HSE06 hybrid DFT predicts that a substitutional Au atom in cubic diamond (C) (charge 0, spin 3/2, about Td symmetry, nucleus: C with 4 C at 1.54 to 1.56 Å, 2.96 Å from the atom with the most spin, mean of 12 alike) has an isotropic ¹³C hyperfine coupling constant of 4.15 MHz, a ¹³C anisotropic hyperfine parameter b (A∥ = a + 2b) of -0.41 MHz, a Voronoi atomic spin population ρ of 0.017 electrons, a site-projected net spin of s character (PAW sphere) of 0.002 electrons and a p-projected spin magnetization within the atom's PAW sphere of 0.010 electrons.
HSE06 hybrid DFT gives a Ti–Ga defect pair (Ti_Si–Ga_Si) in 4H-CSi (4H polytype, charge 0, spin 1/2, on the hexagonal site of Si and the quasi-cubic site of Si, about Cs symmetry, nucleus: C with 3 Si at 1.85 to 1.88 Å and 1 Ga at 2.02 Å, with the most spin, mean of 2 alike) (remark: probably depends on the cell's size) an isotropic ¹³C hyperfine coupling constant of 15.2 MHz, a ¹³C anisotropic hyperfine parameter b (A∥ = a + 2b) of 18.3 MHz, a Voronoi atomic spin population ρ of 0.180 electrons, a site-projected net spin of s character (PAW sphere) of 0.005 electrons and a p-projected spin magnetization within the atom's PAW sphere of 0.103 electrons.